DFT results

melt-quenched amorphous InGaZnO4 (quench rate 3 K/ps), Zn atom (neighbours O at 1.95, 2.03, 2.04, 2.09 and 2.30 Å; nearest metal Zn at 2.76 Å; 5.06 Å from the defect) at an O vacancy holding one H (charge 0; as H on metal; the missing O was bonded to 1 In, 1 Ga and 1 Zn; nearest metals Ga at 2.0 Å, In at 2.0 Å, Zn at 2.1 Å, Zn at 2.8 Å and Ga at 3.0 Å) | HSE06 on r2SCAN geometries (remark: a learned potential made the glass; it may ionize in a larger cell; this form is never the stable one in HSE06) | local s spin magnetization inside the PAW sphere: 0.006 electrons | l = 1 projected spin population in the atom's PAW augmentation sphere: 0.004 electrons | net spin of d character in the atom's projector augmented-wave sphere: 0.001 electrons